Computed values

r²SCAN+D4 predicts that ThNCl (P4/nmm) has a calculated density of 8.06 g/cm3.

BEEF-vdW predicts that RhPdSb2 (P2_1/m) has a magnetic moment per atom of 0.0 Bohr magnetons per atom.

the learned potential PET-MAD, at its own relaxed structure and not DFT's gives Cs2Cu9Te2Se5 (I4mm) a MLIP-relaxed volume of 21.49 Å³ per atom, a MLIP formation energy (MLIP-relaxed structures) of -0.404 eV atom⁻¹ and a machine-learned force field energy above the hull of competing phases at MLFF-optimised geometries of 15 meV atom⁻¹.

vdW-DF-cx predicts that a (1 0 0)-oriented Cs2SnO2 surface (P2_1/m) has a γ_surf of 0.2 J m-2.

r²SCAN+rVV10 gives K2BaCe2As4 (R-3m) a calculated density of 4.76 g/cm3 and a cohesive energy (E_coh) of 3.90 eV atom⁻¹.

r²SCAN+rVV10 gives Sc3BeBi (Pm-3m) an average volume per atom of 22 Å³ per atom.

DFT-PBE predicts that a (0001)-oriented SrPt2 surface (P6/mmm) has a γ_surf of 1.0 J m-2.

DFT-r2SCAN gives ScNbO4 (I4_1/a) an area-weighted mean surface energy from the Wulff construction of 0.91 J m-2, an area fraction of the dominant facet family in the Wulff shape of 75 %, a flatness of the equilibrium crystal habit of 1, an equilibrium crystal shape (ECS) elongation of 2.14, a degree of sphericity of the equilibrium crystal habit of 0.81 and a formation energy E_f of 5 nm NPs of -3.222 eV atom⁻¹.

DFT-HSE06 gives Li2LaGaS4 (I-42m) a calculated energy gap of 3.1 eV.

DFT-r2SCAN predicts that RbPbBiF6 (Cmcm) has an E_form of -2.7 eV atom⁻¹.

DFT-PBE predicts that a (1 1 1)-oriented TlS surface (Fm-3m) has a work function φ of 4.0 eV.

DFT-r2SCAN predicts that a (11-20)-oriented CuZnS2 surface (R3m) has a work function φ of 6.0 eV.

PBE-D4 gives Mg2(O₂C–C≡C–CO₂)₂(dabco) an E_bind(CF4) of 19.5 kJ/mol, an E_bind(NF3) of 16.5 kJ/mol, a largest cavity diameter of 6.91 Å and a diameter of the largest free sphere (D_f) of 5.7 Å.

r²SCAN gives a crystal of WS2 grown at anion share 0.3 and a temperature of 1100 °C, with tantalum doping of 10^20.55 per cm³ (remark: in holes, at the solubility limit) a log₁₀(doping limit/cm⁻³) of 20.82.

DFT-r2SCAN predicts that a (01-12)-oriented Bi2MgTiO6 surface (R3) has a γ_surf of 0.7 J m-2.

RPBE predicts that a (0001)-oriented Ru3P2 surface (P-3m1) has an E_ads(H) from RPBE of -0.26 eV, a DFT-RPBE CH3 adsorption energy of 0.32 eV and a ΔE(*H) − ΔE(*CH3) (GGA-RPBE) of -0.58 eV.